First-principles data

## MoSi2 (I4/mmm), vacancy-assisted Mg migration, at a Si lattice site with a paired Si vacancy, rich limits bounded by the pure elements or by spontaneously forming vacancies, no competing compounds included
RPBE on r2SCAN geometries results
remark: the same calculation in r2SCAN missed its lab check; may not be converged with the cell's size; diffusion in real samples may be far faster
diffusion activation energy at the equilibrium vacancy concentration under Mo-rich conditions: 2.31 eV
diffusion activation energy at the equilibrium vacancy concentration under Si-rich conditions: 3.00 eV

## bare monoclinic-phase HfO2 (-111) substrate, surface O atom (bonded to 2 Hf, and to Si of the adsorbate; level with the adsorbate-free surface's top heavy atom) beside intact adsorbed SiH3(NiPr2), at a coverage of 0.76/nm²
HSE06 ΔSCF on r2SCAN+rVV10 geometries results
remark: its lab check passed, but had no case like this; at best metastable, as a reacted form is lower
O 1s binding energy (referenced to the vacuum level of the adsorbate-free surface, calibrated to one measured line): 535.17 eV
ΔBE(O 1s) vs. the substrate peak: -0.32 eV

## adsorbed NO on Me-amd-precovered (2.5 nm⁻²) Ir(111), 1.61 nm² cell, Me-amd: N,N'-dimethylacetamidinate
optB88-vdW//rev-vdW-DF2 results
remark: the same calculation in rev-vdW-DF2 missed its lab check on clean surfaces
adsorption energy (negative values indicate binding): -2.43 eV

## the reactant complex of the gas-phase abstraction GeCl2 + SiCl3 → GeCl + SiCl4, doublet
ωB97M-V//ωB97X-D3(BJ) results
remark: not checked against measurements
H(298 K) − ΣH(free reactants, 298 K): -105.7 kJ/mol

## wurtzite ZnO, N at an interstitial site, charge 0, spin 1/2, about Cs symmetry, nucleus: N with 1 O at 1.36 Å and 2 Zn at 1.93 to 1.94 Å, part of the defect and with the most spin
r2SCAN on HSE06 geometries results
remark: in a test radical the isotropic part was over 25% off the all-electron value
isotropic part of the nitrogen-14 hyperfine tensor: 56.3 MHz
axial part b of the ¹⁴N hyperfine interaction (A∥ = a_iso + 2b): 38.3 MHz

## vacancy-compensated Tm-doped Pca2₁ Hf0.5Zr0.5O2, Tm on 12.5% of cation sites and vacancies on 3.12% of O sites, cell and ions relaxed to zero stress, single Hf14Zr14Tm4O62 SQS cell, single-domain state, 1 along the long axis, 3 along P measured from the fluorite phase
r2SCAN+rVV10 results
remark: not checked against measurements
stiffness matrix element C44: 74 GPa
stiffness matrix element C55: 64 GPa
stiffness matrix element C66: 100 GPa

## clean Ge(001)-2×1, reaction GeH3C4H9(g) → GeH2C4H9* + H* (dissociative adsorption) at neighbouring atoms of two dimers in one row (bare Ge and bare Ge), 2.56 nm² cell
transition-state theory on r2SCAN+rVV10 results
remark: this method missed its lab check on barriers; a state with two lone dangling bonds may have a lower, spin-polarized form
log10 of the rate coefficient in s⁻¹ for crossing the barrier out of the adsorbed state at 300 °C: 7.5
log10 of the rate coefficient in s⁻¹ for crossing the barrier out of the adsorbed state at 400 °C: 8.2
log10 of the rate coefficient in s⁻¹ for crossing the barrier out of the adsorbed state at 500 °C: 8.7

## β-Si3N4(0001) with 6.0 NH2/nm² and 6.0 NH/nm², band of the free N-H stretch of hydrogen-bonded NH2 bonded to Si (one mode per cell) at the reacting site before the step N-HfCl(NH2)2* + NH3 → N-Hf(NH2)3* + HCl (earlier: HfCl4 binds at N-H and loses Cl as HCl, then NH3 replaces the grafted group's Cl with NH2, releasing HCl (twice)), 1.5 nm² supercell
GGA-PBEsol results
average bond length for the stretching mode: 1.022 Å